First-principles data

ordered Sb₂S₁.₅Te₁.₅ (space group #12) (+1% biaxial strain in the (001) plane) was studied in r2SCAN+D3(BJ), where its elastic strain energy equals 1.063 meV per atom and its half-trace of the in-plane stress tensor (compression negative) equals 0.576 GPa.
Within DFT-PBEsol, Ba2ZrTiO6 (space group P4/mmm) (+3% uniaxial strain along [001]) is found to have an elastic strain energy of 9.616 meV per atom and an axial stress under uniaxial loading (tensile positive) of 7.266 GPa.
Within DFT-PBE, alpha-aluminum hydride (-0.75% biaxial strain in the (10-10) plane) is found to have an elastic strain energy of 0.331 meV per atom and a half-trace of the in-plane stress tensor (compression negative) of -0.829 GPa.
Ga4TeSe3 (space group P3m1) (-0.75% uniaxial strain along [1-100]) was studied in PBE+D3(BJ), where its elastic strain energy equals 0.446 meV per atom and its axial stress under uniaxial loading (tensile positive) equals -0.624 GPa.
Within DFT-PBEsol, ScIn2GaN4 (space group Cm) (-1.5% biaxial strain in the (001) plane, other dimensions held) is found to have an elastic strain energy of 7.071 meV per atom and a half-trace of the in-plane stress tensor (compression negative) of -5.289 GPa.
Within PET-MAD-S 1.6 (machine-learned potential), HfCoGe₂Si₂ (space group #160) (-3% biaxial strain in the (11-20) plane) is found to have an elastic strain energy of 24.70 meV per atom and a half-trace of the in-plane stress tensor (compression negative) of -8.444 GPa.
hafnium germanate (HfGeO₄) (space group #65) (-1.5% biaxial strain in the (001) plane) was studied in DFT-PBE, where its elastic strain energy equals 5.667 meV per atom and its half-trace of the in-plane stress tensor (compression negative) equals -5.447 GPa.
zinc oxide (ZnO) (-1.5% uniaxial strain along [11-20]) was studied in PET-OMat-S+D3(BJ) (machine-learned potential), where its elastic strain energy equals 1.043 meV per atom and its axial stress under uniaxial loading (tensile positive) equals -1.831 GPa.
Within PET-OMat-S (machine-learned potential), Cs2MnNiI6 (space group P-3m1) (-1.2% uniaxial strain along [1-100]) is found to have an elastic strain energy of 0.118 meV per atom and an axial stress under uniaxial loading (tensile positive) of -0.142 GPa.
Within PET-OMat-S (machine-learned potential), strontium lanthanum gallate (SrLaGaO₄) (space group #107) (+1.5% biaxial strain in the (110) plane, other dimensions held) is found to have an elastic strain energy of 6.085 meV per atom and a half-trace of the in-plane stress tensor (compression negative) of 4.559 GPa.
Within PET-OMAD-S (machine-learned potential), Ba₂ScVN₄ (space group #99) (-3.6% biaxial strain in the (100) plane, other dimensions held) is found to have an elastic strain energy of 29.65 meV per atom and a half-trace of the in-plane stress tensor (compression negative) of -8.940 GPa.
manganese gallium nitride (Mn₃GaN) (space group #221) (+1.6% biaxial strain in the (001) plane) was studied in PET-OMat-S (machine-learned potential), where its elastic strain energy equals 3.938 meV per atom and its half-trace of the in-plane stress tensor (compression negative) equals 3.265 GPa.
Ni₃Cu₅ (space group #8) (+2.25% biaxial strain in the (001) plane, other dimensions held) was studied in EAM (force field), where its elastic strain energy equals 11.77 meV per atom and its half-trace of the in-plane stress tensor (compression negative) equals 6.912 GPa.
Ca2H2ClBr (space group P4mm) (-3% biaxial strain in the (001) plane, other dimensions held) was studied in PET-MAD-S 1.6+D3(BJ) (machine-learned potential), where its elastic strain energy equals 12.23 meV per atom and its half-trace of the in-plane stress tensor (compression negative) equals -3.933 GPa.
WMo7 (space group P2/m) (-1.2% biaxial strain in the (100) plane) was studied in PET-MAD-S 1.6 (machine-learned potential), where its elastic strain energy equals 5.152 meV per atom and its half-trace of the in-plane stress tensor (compression negative) equals -4.232 GPa.
Within DFT-PBEsol, Y₂ZrO₅ (space group #62) (+2% uniaxial strain along [001]) is found to have an elastic strain energy of 2.498 meV per atom and an axial stress under uniaxial loading (tensile positive) of 3.041 GPa.